Calculated properties

At the r2SCAN+rVV10 level, F-43m AlP(110) on P-4m2 InGaP2(100) [zincblende (110)], fit 3 shows a W_sep of 1.22 J m⁻², a distance between the closest film and substrate atoms of 2.23 Å and a potential step due to the interface dipole of -0.15 eV.
According to HSE06 + spin-orbit coupling, Si0.5625Ge0.4375/Si0.03125Ge0.96875 on Si0.25Ge0.75(001) has a conduction band offset ΔE_c (positive if lower in the first layer) of 0.357 eV, a valence band offset ΔE_v (positive if lower in the second layer) of -0.416 eV, a computed bandgap of the first layer of 0.798 eV and a computed bandgap of the second layer of 0.739 eV.